DFT results

At the mBEEF level, Cd2SnSiP4 [I-4, tetragonal] (+2.4% equibiaxial strain in (110), other strain components zero) shows an energy relative to the unstrained structure of 12.72 meV per atom and a half-trace of the in-plane stress tensor (compression negative) of 3.620 GPa.